DFT results

[DFT-PBE] InGa2Sb3 (space group Imm2) (remark: without LO-TO splitting): highest zone-center phonon = 203 cm⁻¹
[DFT-PBEsol] Co3NiB2 (space group Cmmm), neutral Ni-on-Co antisite (site 3 of 3), 36-atom cell: mean outward shift of the defect site's first shell of neighbours = 0.001 Å, largest shift of a host atom = 0.038 Å